compound; space group; case; method; remark; result
the gas-phase dissociative ionization e⁻ + ZnEtI → ZnEt + I⁺ + 2 e⁻; -; -; CCSD(T)//ωB97X-D3(BJ); not checked against measurements; thermochemical threshold energy at 0 K 13.71 eV
amorphous MoO3 with 4.1 OH per nm² (a model of molybdenum's native oxide); -; reaction Mo(cht)(CO)3 → Mo(cht)(CO)2* + CO (Mo(cht)(CO)3 = tricarbonyl(cycloheptatriene)molybdenum), 1.46 nm² cell; HSE06-D3(BJ)//r2SCAN+rVV10; "r2SCAN+rVV10 missed its lab check on barriers; from a constrained structure, not a true saddle; one patch of a glass that a learned potential made"; transition-state energy (relative to the separated reactants) -0.48 eV
bare Si(100) p(2x2) slab with tilted dimers; -; one impact of a neutral 50 eV Ar atom, incident at 55° from the normal, on a line that passes 0.80 Å from Si at the top and 1.31 Å from Si 1.4 Å below the top, slab at 0 K, at the moment of the greatest force on the projectile; RPBE on r2SCAN geometries; "not checked against measurements; one trajectory, not a mean"; potential energy (relative to the slab at rest and the projectile far away) 13.53 eV
bare InP (110) surface; -; "reaction Al(CH3)3(g) → Al(CH3)2* + CH3* (dissociative adsorption; Al(CH3)2 goes to the P atom and CH3 to the In atom) at two bonded surface atoms (bare In and bare P), computational cell spanning 1.47 nm^2"; r2SCAN+rVV10; -; "length of the new Al-P bond in the product 2.32 Å; length of the new C-In bond in the product 2.17 Å"
hydroxylated monoclinic HfO2(-111) (2.3 terminal OH and 2.3 bridging OH per nm²) with adsorbed NH3; -; molecular adsorbate, areal density 0.76 nm⁻²; RPBE-D3//r2SCAN+rVV10; not checked against measurements; adsorption energy (negative if bound) -1.26 eV
dissociation of adsorbed SiH into adsorbed H and Si on Mo(110) with 6.2 preadsorbed Br atoms per nm²; -; periodic surface cell of 1.12 square nanometres; r2SCAN+rVV10//rev-vdW-DF2; not checked against measurements; reaction energy (each species adsorbed separately) -0.12 eV
wurtzite Al0.75Sc0.25N with In on 2.08% of the cation sites; -; stress-free, one quasi-random Al35Sc12InN48 cell; r2SCAN; the same calculation in r2SCAN+rVV10 missed its lab check; "optical permittivity perpendicular to c 4.82; optical permittivity along c 5.03"
vacancy of Sn beside a vacancy of S in free-standing monolayer 1T-SnS2; -; -; dielectric-dependent range-separated hybrid r2SCAN; such values missed their lab check; "transition level above valence band (+2/0) 1.57 eV; transition level below conduction band (+2/0) 2.01 eV; transition level relative to the vacuum level (+2/0) -6.45 eV"
TiN(111), with a full layer of O in the places of the next N, and H on one O in three; -; H2 adsorbed, 0.93 nm² cell; rev-vdW-DF2//r2SCAN+rVV10; not checked against measurements; molecular adsorption energy (negative if bound) -0.08 eV
abstraction reaction SiCl(CH3)3 + SiH3 → Si(CH3)3 + SiH3Cl in the gas phase; -; -; transition-state theory with Eckart tunneling on ωB97M-V//ωB97X-D3(BJ); -; "log10 of the rate constant in cm³ molecule⁻¹ s⁻¹ (100 °C, high-pressure limit) -27.0; log10 of the rate constant in cm³ molecule⁻¹ s⁻¹ (200 °C, high-pressure limit) -24.1; log10 of the rate constant in cm³ molecule⁻¹ s⁻¹ (300 °C, high-pressure limit) -22.2; log10 of the rate constant in cm³ molecule⁻¹ s⁻¹ (400 °C, high-pressure limit) -20.8"
Ga2O3 with an amorphous structure; -; "O atom (bonded to 3 Ga; to 4 Ga without the defect; 3.26 Å from the defect) at an O vacancy (charge +2; the missing O was bonded to 3 Ga; nearest metals Ga at 2.2 Å, Ga at 2.4 Å, Ga at 2.7 Å, Ga at 3.4 Å and Ga at 3.5 Å)"; HSE06 on r2SCAN geometries; "such values missed their lab check; a learned potential made the glass"; quadrupole coupling C_Q of ¹⁷O 3.84 MHz
polar o-phase HfO2 with Si replacing 12.5% of the cations plane by plane, in adjacent cation planes normal to its a axis; -; homogeneous switching via polar/spacer layer exchange, stress-free Hf28Si4O64 cell; r2SCAN+rVV10; -; "mean travel of the anions relative to the cations 0.387 Å; effective charge of an anion over its travel -1.92 e"
fcc Cu(111) with a F coverage of 7.9 atoms/nm², randomly deposited and annealed; -; mean of 2 realizations, slab cross-section 89 Å²; r2SCAN; -; mean Cu-F bond length between added atoms and the substrate 2.02 Å
H2S on mixed Cl/NH-terminated β-Si3N4(0001), 6.0 Cl and 6.0 NH per nm²; -; molecular adsorbate, areal density 0.67 nm⁻²; r2SCAN+rVV10; not checked against measurements; adsorption energy (negative if bound) -0.16 eV
IrF(ads) → Ir(ads) + F(ads) on Si-covered Ir(111) (16.5 Si atoms/nm²); -; periodic surface cell of 1.03 square nanometres; optB88-vdW//rev-vdW-DF2; "this method puts whole depositions too far uphill; the surface itself rearranges; the layer rearranges into a lower form than its reference; the layer has a lower arrangement that the search missed; the layer is metastable"; reaction energy (each species adsorbed separately) -1.55 eV
interstitial molecular H2 in amorphous indium zinc oxide (In:Zn = 2:1); -; mean over near-void sites; HSE06 (relaxed in HSE06) + transition-state theory with r2SCAN prefactors; "a learned potential made the glass; not checked against measurements; only 4 of 8 sites gave a value"; "log10 of the lowest-barrier hop's rate per second (charge 0, from H2 to one H on metal and a hydroxyl, at 100 °C) 5.7; log10 of the lowest-barrier hop's rate per second (charge 0, from H2 to one H on metal and a hydroxyl, at 250 °C) 7.5; log10 of the lowest-barrier hop's rate per second (charge 0, from H2 to one H on metal and a hydroxyl, at 400 °C) 8.4"
one Y atom on unsupported 1H-MoS2 monolayer with three S columns removed around a single ring; -; adatom at its adsorption site, supercell with 75 sheet atoms; r2SCAN+rVV10; -; "highest filled level relative to the vacuum (on the atom's side) -5.27 eV; lowest empty level relative to the vacuum (on the atom's side) -4.81 eV"
otherwise H-saturated Ge(110) surface; -; "band of the bend of SiH bonded to two Cl and Ge (the lower in wavenumber of 2 such; one mode per cell) at the reacting site after the step SiH2Cl2(g) → SiHCl2* + H* (at two bonded surface atoms (bare Ge and bare Ge)), slab model with a cell area of 1.4 nm²"; PBEsol; the product may have lower forms; harmonic wavenumber 695 cm-1
amorphous SiBCN with 8% H (modelled as Si28B24N54C8H10); -; one CO molecule; transition-state theory on PBE0-D3(BJ) on r2SCAN+rVV10 geometries; "not checked against measurements; the glass is a bond-switching model; may hold only below about 10^4 Pa; for the intact gas, which may also react with the glass; may be too low, as a cell with no path isn't counted; uncertain by an order of magnitude or more; a real film may be far more permeable"; log10 of the permeability in mol/(m s Pa) (dilute gas, 25 °C, median over 4 cells) -31.4
gaseous Ru(OMe)2⁺; -; cation of: dimethoxoruthenium; ωB97M-V//ωB97X-D3(BJ); a ground state's spin is unsure; ground-state spin multiplicity 2
the aqueous oxidation of the In-P bond of In(OH)2(H2O)-PH2 (a cluster model of InP) by H2O2; -; 3 further explicit waters, etchant at 1 mol/L, multistep oxidation; r2SCAN-D4/SMD//B3LYP-D4; "this method missed its lab check; includes the metal's uptake of water; the metal may hold too few waters"; "Gibbs energy of the fourth transition state relative to the separated reactants (In-O forms, 25 °C) -319.1 kJ/mol; Gibbs energy of the fourth intermediate relative to the separated reactants (with the bond whole and a new group other than water on the metal after the oxidant has split, 25 °C) -341.9 kJ/mol; Gibbs energy of the fifth transition state relative to the separated reactants (2 H transfers, 25 °C) -312.7 kJ/mol; Gibbs energy of the fifth intermediate relative to the separated reactants (with the bond whole and a new group other than water on the metal after the oxidant has split, 25 °C) -312.1 kJ/mol; Gibbs energy of the sixth transition state relative to the separated reactants (In-P breaks, 25 °C) -277.4 kJ/mol; Gibbs energy of the product complex relative to the separated reactants (25 °C) -353.1 kJ/mol"
gas-phase dissociative ionization e⁻ + PhOMe → Ph⁺ + OCH3 + 2 e⁻; -; parent molecule: anisole; CCSD(T)//ωB97X-D3(BJ); -; thermochemical threshold energy at 0 K 12.57 eV
bare Co(0001); -; "surface Co atom (bonded to 9 Co, and to W of the adsorbate; 0.1 Å above the adsorbate-free surface's top heavy atom) beside reacted W(CO)6 (split into C5O5W (on Co) and CO (on Co)), coverage 1.19 per nm²"; r2SCAN on r2SCAN+rVV10 geometries; other products may be lower; "Bader charge of Co (ground state) 0.02 e; Bader charge of Co (with the core hole, counting its charge) -0.09 e; local spin moment of Co (ground state) 1.89 μB; local spin moment of Co (with the core hole) 0.50 μB"
the gas-phase dissociative ionization e⁻ + dmap → (CH3)2NCH2CHCH3⁺ (rearranged) + O + 2 e⁻; -; parent molecule: 1-dimethylamino-2-propoxyl radical; B2GP-PLYP-D3(BJ)//ωB97X-D3(BJ); not checked against measurements; thermochemical threshold energy at 0 K 8.58 eV
interstitial O in non-crystalline InGaZnO4; -; at a site where it rests at charge 0 as a peroxide ion, with O bonded to In at 2.24 Å, In at 2.25 Å, In at 2.30 Å, and O bonded to Ga at 2.09 Å, Ga at 2.32 Å, Fermi level at the conduction band minimum, against ½O2; r2SCAN; "a learned potential made the glass; not checked against measurements, and a related check on crystals missed; a single hole may be bound too weakly; one site in one model"; formation energy (charge -1) 0.10 eV
O vacancy in amorphous In–Ga–Zn–O with a cation ratio In:Ga:Zn of 2:1:3; -; realization no. 2 of the 162-atom cell; HISS + transition-state theory with r2SCAN prefactors; "a learned potential made the glass; not checked against measurements; corrected for the glass's own relaxation"; "activation energy of the defect's diffusivity (charge +2, 100 to 400 °C) 0.98 eV; log10 of the diffusivity's Arrhenius prefactor in cm²/s (charge +2, 100 to 400 °C) -0.3"
gaseous VOF; -; name: fluorooxovanadium; binary-encounter-Bethe (BEB) theory on Hartree-Fock orbitals with an ωB97M-V threshold; "not checked against measurements; Hartree-Fock's electronic state may differ from DFT's"; "total electron-impact ionization cross section at 70 eV 5.78 Å²; total electron-impact ionization cross section at 100 eV 6.01 Å²; total electron-impact ionization cross section at 200 eV 5.35 Å²; total electron-impact ionization cross section at 500 eV 3.47 Å²; total electron-impact ionization cross section at 1000 eV 2.20 Å²"
dissociation of adsorbed SiH2F into adsorbed SiH2 and adsorbed F on the Si-terminated (021) surface of C49-TiSi2 (indexed with a < c < b); -; -; harmonic transition-state theory on optB88-vdW//rev-vdW-DF2; the same calculation in rev-vdW-DF2 missed its lab check on barriers; "log10 of the forward rate constant in s⁻¹ (200 °C) 3.4; log10 of the forward rate constant in s⁻¹ (300 °C) 4.9; log10 of the forward rate constant in s⁻¹ (400 °C) 6.0; log10 of the backward rate constant in s⁻¹ (300 °C, per site at unit coverages) 6.3"
reaction 5 Al(CH3CH(CH2)CH3)3(g) + TiCpCl3(g) → Al3Ti(s) + AlCp(g) + AlCl3(g) + 15 CH3C(CH2)CH3(g) + 15/2 H2(g); -; -; RPBE//rev-vdW-DF2; this method missed its lab check, putting depositions too far uphill; "electronic reaction energy 7.56 eV; reaction free energy with each gas at 1 bar (200 °C) -7.59 eV; reaction free energy with each gas at 1 bar (300 °C) -10.27 eV; reaction free energy with each gas at 1 bar (400 °C) -12.96 eV"
ruthenium (Ru); P6_3/mmc; unsupported Ø 0.47 nm nanowire with [10-10] axial orientation, made, 6 atoms in one repeat length; r2SCAN; "magnetic here, unlike the bulk, perhaps spuriously; another spin state competes; a lower magnetic state may have been missed"; "largest atomic magnetic moment 1.08 μB; lowest atomic magnetic moment (negative if opposed to the largest) 0.52 μB; net sum of the atomic magnetic moments (per 6-atom cell) 5.36 μB"
pseudomorphic Zn film on Hf(0001); -; 3 ML thick; r2SCAN+rVV10; the slab's magnetism may be an artefact; "work function 3.79 eV; shortest distance from the first layer to substrate Hf 2.88 Å; magnitude of the top layer's Hirshfeld spin moment per atom 0.00 μB"
asymmetric Σ9 [1-10] (111)//(-1-15) tilt boundary in face-centered cubic gold; -; -; LAK + Landauer transport; the same calculation in r2SCAN missed its lab check; "specific resistance 0.226 fΩ m²; mean electron reflection probability (incident from the (111) grain) 15.0 %; mean electron reflection probability (incident from the (-1-15) grain) 17.6 %; Landauer conductance per area 0.7229 ×10¹⁵ S/m²"